Calculated properties

Calculations on the cerium yttrium nitride CeY₃N₄ (space group #65) with r²SCAN yield a formation energy of -1.9 eV/atom.

With r2SCAN+U, we obtain for Ca2CuF6 (space group P42/mnm) a formation energy of -3.4 eV/atom.

With r2SCAN+U+rVV10, we obtain for the cobalt palladium chloride CoPdCl₄ (space group #15) a formation energy of -0.8 eV/atom.

With r²SCAN, we obtain for Cu2Au7 (space group P-31m) a formation energy of 0.0 eV/atom.

Calculations on the barium lanthanum iron oxide BaLaFeO₄ (space group #62) with r2SCAN+U yield a formation energy of -2.9 eV/atom.

Calculations on the Ni-Sn compound NiSn₄ (space group #123) with r²SCAN yield a formation energy of 0.0 eV/atom.

Calculations on the lanthanum vanadium silicide LaVSi (space group #129) with r²SCAN yield a formation energy of -0.5 eV/atom.

With r²SCAN, we obtain for MnIrCuGa (space group F-43m) a formation energy of -0.3 eV/atom.